With rigid-ion Morse (force field), we obtain for SnTi₂Sr₃O₉ (P4/mmm) (-2.4% [001] uniaxial strain) an E_strain of 5.020 meV per atom and a uniaxial tensile stress (negative in compression) of -5.505 GPa. Calculations on InGaTeSe (Ima2) with DFT-LDA yield a calculated bandgap of 0.00 eV.